Computed values

crystal; symmetry; case; theory; ionization energy [eV]
Pb2La2O7; Fd-3m; (110) surface; r²SCAN; 5.7
hexagonal LiBaSb(101̄2); P6₃/mmc; -; r²SCAN+rVV10; 3.5